Calculated properties

amorphous SiO2 slab bearing 4.1 OH per square nanometer of surface, band of the O-H stretch of weakly hydrogen-bonded OH bonded to Si (one mode per cell) at the reacting site after the step O-H* + O-Si(nPr)Cl2* → (O)2Si(nPr)Cl* + HCl (earlier: Si(nPr)Cl3 binds at O-H and loses Cl as HCl), cell area 1.5 nm²; r2SCAN+rVV10 (remark: not checked against measurements; one small patch, and a learned potential made the glass; the product may have lower forms); infrared intensity per cell for polarization perpendicular to the surface 68 km/mol